Computed values

With DFT-PBEsol, we obtain for an orthorhombic FeGeOS(010) slab (P2₁2₁2₁) (t_film = 3.6 Å) a mean nearest-neighbour distance of 1.926 Å, a geometric slab thickness excluding atomic radii of 2.550 Å and a closest atom–atom distance of 1.785 Å.

With DFT-r2SCAN, we obtain for an orthorhombic Ag₂Mg₅Ca(010) slab (Immm) (t_film = 13.0 Å) a mean nearest-neighbour distance of 2.848 Å, a geometric slab thickness excluding atomic radii of 12.10 Å and a closest atom–atom distance of 2.712 Å.